When HfFeS2 (space group P-31m) is calculated with DFT (PBEsol) (remark: not the ground state; doubtful: the cell and its end members may not have kept one structure), the enthalpy of mixing ΔH_mix from the P63/mmc end members HfS and FeS is 94.02 meV per atom. When HfFe₅S₆ (space group No. 162) is calculated with rSCAN (remark: not the ground state; doubtful: it includes the strain energy of another functional's geometry), the enthalpy of mixing ΔH_mix from the P63/mmc end members HfS and FeS is -73.12 meV per atom.